{"compound": "Li2Co", "space_group": "R-3m", "system": "(11-23) surface", "method": "DFT-r2SCAN", "E_surf [J/m2]": 0.4}
{"compound": "ZnV₃O₄ (001) surface", "space_group": "Pm3̄m, no. 221", "method": "DFT-r2SCAN", "E_surf [J/m2]": 1.2}
{"compound": "BaSr₃Ag₄Bi₄ (301̄) surface", "space_group": "C2/m, no. 12", "method": "r²SCAN+rVV10", "E_surf [J/m2]": 0.7}
{"compound": "BaSn₂As₂ (110) surface", "space_group": "P4₂mc, no. 105", "method": "r²SCAN+rVV10", "remark": "may be polar", "E_surf [J/m2]": 0.6}